compound, case, theory, remark, minimum fluorine–carbon separation r_min [angstrom], distance between F and its 2nd closest neighboring C atom [angstrom], F–C distance (3rd nearest C atom) [angstrom], interatomic distance r between F and its 4th–5th closest C atoms [angstrom]
cubic diamond (carbon), "F_i, neutral, 1 unpaired electron", HSE06, "from a small supercell, whose images affect the defect strongly", 1.27, 1.56, 1.89, 1.97